Simulation summary

With r²SCAN+rVV10//rev-vdW-DF2, we obtain for HCN on the Si-terminated (101̄2) surface of TaSi₂ (remark: the same calculation in rev-vdW-DF2 missed its lab check on binding energies) a harmonic free energy of adsorption at 10 Pa (200 °C) of -0.91 eV, a harmonic free energy of adsorption at 10 Pa (300 °C) of -0.64 eV and a harmonic free energy of adsorption at 10 Pa (400 °C) of -0.38 eV.